Computed values

Q: What does Stillinger-Weber (force field) give for ordered Cd0.2Zn0.8S (R3m)?
A: The elastic constant C44 is 24.88 GPa.

Task: estimate the PET-MAD-S 1.6+D3(BJ) (machine-learned potential) result for Rb4SrSe2F2 (P4/mmm).
Answer: elastic constant C44 9.07 GPa

Q: What does PET-OMat-S (machine-learned potential) give for Ruddlesden-Popper strontium orthostannate (I4/mmm) (at 4 GPa)?
A: The elastic constant C44 is 62.41 GPa, the Poisson's ratio (Hill average) is 0.275, the longitudinal speed of sound in a polycrystal is 6.220 km/s, the transverse speed of sound in a polycrystal is 3.467 km/s and the elastic Debye temperature is 467.5 K.

Q: What does SevenNet-0+D3(BJ) (machine-learned potential) give for Sc2AsPO8 (I-4m2)?
A: The elastic constant C44 is 69.08 GPa, the Poisson's ratio (Hill average) is 0.311, the longitudinal speed of sound in a polycrystal is 7.812 km/s, the transverse speed of sound in a polycrystal is 4.095 km/s and the elastic Debye temperature is 610.1 K.

Q: What does PET-OMat-S (machine-learned potential) give for Al3NAs2 (I-4m2)?
A: The elastic constant C44 is 68.08 GPa, the Poisson's ratio (Hill average) is 0.250, the Vickers hardness (empirical estimate) is 8.193 GPa, the longitudinal speed of sound in a polycrystal is 6.611 km/s, the transverse speed of sound in a polycrystal is 3.814 km/s and the elastic Debye temperature is 479.6 K.

Task: estimate the PET-MAD-S 1.6 (machine-learned potential) result for InBNAs (R3m).
Answer: elastic constant C44 31.58 GPa

Task: estimate the PET-OMat-S (machine-learned potential) result for NaBiTe2 (R3m) (remark: doubtful: it relaxed to a cell whose proportions differ from the given one's by over 8%).
Answer: elastic constant C44 4.59 GPa, Poisson's ratio (Hill average) 0.412, longitudinal speed of sound in a polycrystal 2.047 km/s, transverse speed of sound in a polycrystal 0.790 km/s and elastic Debye temperature 75.70 K

Q: What does PET-OMat-S (machine-learned potential) give for La4Se3 (R-3m)?
A: The elastic constant C44 is 26.46 GPa, the Poisson's ratio (Hill average) is 0.313, the longitudinal speed of sound in a polycrystal is 3.553 km/s, the transverse speed of sound in a polycrystal is 1.854 km/s and the elastic Debye temperature is 196.2 K.